First-principles data

We ran r2SCAN+U on In2Cr2F7 (Cmmm) and found that its largest spin moment within a sphere is 3.21 μB.
When La5CoIn2 (Pbam) is calculated with r²SCAN, the largest spin moment within a sphere is 0.44 μB and the best other order less best altermagnet is -2.3 meV per magnetic atom.
We ran r²SCAN on CrMnAl (P3m1) and found that its largest spin moment within a sphere is 3.39 μB.
We ran r2SCAN+U on Ba2UZrO6 (C2/m) and found that its largest spin moment within a sphere is 1.65 μB.
We ran r²SCAN on La8CoAg2 (C2/m) and found that its largest spin moment within a sphere is 0.17 μB.
When Pu(OH)2Br (P2_1/m) is calculated with r2SCAN+U, the largest spin moment within a sphere is 4.49 μB.
When LuMnPO (Pmc2_1) is calculated with r²SCAN, the largest spin moment within a sphere is 3.86 μB and the best other order less best altermagnet is -31 meV per magnetic atom.
When La5GeBi2 (Pbam) is calculated with r2SCAN+rVV10, the largest spin moment within a sphere is 0.06 μB.
We ran r2SCAN+U+rVV10 on K2VBr4F2 (I4/mmm) and found that its largest spin moment within a sphere is 0.74 μB.
We ran r²SCAN on Na2AgF4 (P2_1/c) and found that its largest spin moment within a sphere is 0.56 μB and its best other order less best altermagnet is -1.1 meV per magnetic atom.
We ran r2SCAN+U+rVV10 on K3Ag2NiCl9 (P-3m1) and found that its largest spin moment within a sphere is 1.56 μB.
When Hf3Fe2Au (P4/mmm) is calculated with r²SCAN, the largest spin moment within a sphere is 1.59 μB.
We ran r²SCAN on FeNi2ZnN (P4/mmm) and found that its largest spin moment within a sphere is 2.24 μB.
We ran r²SCAN on V5Zn2 (I4/mmm) and found that its largest spin moment within a sphere is 1.70 μB.
We ran r2SCAN+rVV10 on CrPSe4 (P-1) and found that its largest spin moment within a sphere is 2.95 μB.
We ran r²SCAN on CoRh9Ir2 (P4/mmm) and found that its largest spin moment within a sphere is 2.23 μB.
When botallackite (dicopper chloride trihydroxide) is calculated with r2SCAN+U+rVV10, the largest spin moment within a sphere is 0.74 μB and the best other order less best altermagnet is -3.3 meV per magnetic atom.
When Cs2TaCl4F2 (C2/m) is calculated with r2SCAN+rVV10, the largest spin moment within a sphere is 0.34 μB.
When MnFe2I8 (C2/m) is calculated with r2SCAN+U+rVV10, the largest spin moment within a sphere is 4.58 μB.
We ran r²SCAN on KCo2Se3 (P21/m) and found that its largest spin moment within a sphere is 2.14 μB.
When La4CuNiO8 (C2/m) is calculated with r2SCAN+U, the largest spin moment within a sphere is 1.58 μB.
When Rb2Cu2NiF6 (C2/m) is calculated with r2SCAN+U, the largest spin moment within a sphere is 1.74 μB.
We ran r2SCAN+rVV10 on C8H12FeN2O4S (Pmc2_1) and found that its largest spin moment within a sphere is 3.39 μB and its best other order less best altermagnet is -1.8 meV per magnetic atom.
When C6H4Cl2MnN2 (P2_1/c) is calculated with r2SCAN+rVV10, the largest spin moment within a sphere is 4.21 μB and the best other order less best altermagnet is -5.1 meV per magnetic atom.